Simulation summary

willemite-II Si$_3$N$_4$ (I$\bar{4}$3d), +2.4% uniaxial strain along [111]
functional: RPBE
remark: doubtful
electron band mass: 0.78 m₀
measured: Si3N4 (amorphous): electron mass = 0.5 m_e (film, approximate value)